Simulation summary

Sn2HfTe3S2Se, free-standing 2D crystal by DFT-PBE (remark: doubtful) => work function 5.37 eV
ordered Mg0.5Zn0.5O (P3m1), (11-20)-oriented surface, 8.2 Å slab by DFT (LDA) => ionization energy 6.10 eV
cubic Ag2O (Pn-3m), (111) surface, 5.4 Å film by PBE+D3(BJ) => calculated smallest direct gap 0.708 eV; vs measured: bulk Ag2O (Pn-3m): band gap 1.2 eV (300 K)
wolframite-type indium tantalate, (010)-oriented surface, 11.6 Å slab by r2SCAN+rVV10 => calculated band gap 3.72 eV
Co2FeMn (Immm), (010)-oriented surface, 4.1 Å slab by DFT-PBEsol => magnetic moment 2.44 μB per atom
Mo2SSe3 (P21/m) by GLLB-SC => hole mass (harmonic mean over directions) 0.927 m_e
CuPt-ordered InGaAs2 (R3m), (11-20) surface, 10.4 Å film by DFT-r2SCAN => ionization energy 5.12 eV
SnGeSTe (R3m), neutral Te vacancy, 28-atom cell by r2SCAN+rVV10 => mean outward shift of the defect site's first shell of neighbours -0.041 Å, largest shift of a host atom 0.725 Å
AlBN2 (R3m), (11-20)-oriented surface, 5.7 Å slab by HSE06@PBE => calculated smallest direct gap 4.149 eV
B27 titanium monosilicide, (001)-oriented surface, 7.5 Å slab by CHGNet 0.3.0 (machine-learned potential) => surface energy 1.50 J/m²
Hf2ZrS6, neutral S vacancy (next to 3 Hf) in a sheet, 27-atom cell by HSEsol => ionization energy 5.05 eV
BAl3N4 (Pm) by DFT-PBEsol => highest zone-centre vibration of the computed cell 978.4 cm⁻¹
PbMgSSe (R3m), (11-20)-oriented surface, 6.1 Å slab by DFT-PBE => electron affinity 3.78 eV
ScAlO3 (scandium aluminate) (R3c) by LAK => hole mass (harmonic mean over directions) 1.134 m_e
Li2SiO3 (lithium metasilicate) (Cmc21), (110)-oriented surface, 9.2 Å slab by DFT-r2SCAN => electron affinity 2.08 eV
HfTiN2 (P4/mmm), Zr substituting for Hf, 25% Zr by DFT-PBEsol => density of states within about 0.4 eV of the Fermi level 0.414 states/eV per atom
Ga2Al3NP4 (Cm) by DFT-PBEsol (remark: without LO-TO splitting) => highest zone-center phonon 612 cm⁻¹
InBAs2 (R3m) by PET-MAD-S 1.6 (machine-learned potential) => volume 20.5 Å³ per atom
β-tin nitride, (0001)-oriented surface, 6.9 Å slab by vdW-DF (remark: doubtful: it includes the strain energy of another functional's geometry) => surface energy 1.40 J/m²
L10 NiZn (P4/mmm), (110) surface, 9.6 Å film by SevenNet-l3i5 (machine-learned potential) => surface energy 1.45 J/m²
ordered Ta0.75Nb0.25S2 (P-3m1), free-standing 2D crystal, 3L by r2SCAN+SOC (remark: doubtful) => density of states within about 0.2 eV of the Fermi level 0.490 states/eV per atom
HfN (hafnium nitride) (P63/mmc) by DFT (LDA) (remark: doubtful: it includes the strain energy of another functional's geometry) => formation energy -2.15 eV per atom; vs measured: HfN (B1, Fm-3m): formation enthalpy -1.91 eV/atom (298 K)
zinc-blende gallium nitride by GFN1-xTB (tight binding) => highest zone-centre vibration of the computed cell 462.7 cm⁻¹
ZnCa2BN3 (I4/mmm) by DFT-PBE => volume 13.7 Å³ per atom